Calculations on a Ti-for-vanadium substitution (site 1 of 2) in CaZrV$_2$O$_8$ (I-4m2) (sublattice concentration 1/6) with r2SCAN+rVV10 yield a net spin moment of the cell of 1 μB and a largest spin moment on one atom of 0.132 μB.
Calculations on Br substituting for I (2-fold site) in a sheet of ScOI (12.5% Br) with HSE yield a height between the outermost atoms of 6.458 Å, a mean distance from the doped site to its 2 nearest neighbours of 2.687 Å and a change in area per atom of -0.529 %.
With HSE, we obtain for an Y-for-Pt substitution in L12 TiPt$_3$ (sublattice concentration 1/24) a density of states within about 0.4 eV of the Fermi level of 0.434 states/eV per atom.
With r2SCANh, we obtain for Ca$_4$SeTe$_3$ (Cmmm) a calculated widest gap near the Fermi level of 2.452 eV and a calculated gap between filled and empty levels of 2.452 eV.
Calculations on In$_3$GaN$_4$ (R-3m) with GGA-PBEsol yield a volume of 12 Å³/atom.
With HSE, we obtain for rock-salt radium oxide(110) surface (thickness t = 10.0 Å) an electron affinity of 1.2 eV.
With r2SCAN+SOC, we obtain for V$_7$Al (R-3m) a density of states within about 0.4 eV of the Fermi level of 1.259 states/eV per atom.
With SevenNet-l3i5 (machine-learned potential), we obtain for InNiSb (F-43m) a bulk modulus of 80 GPa.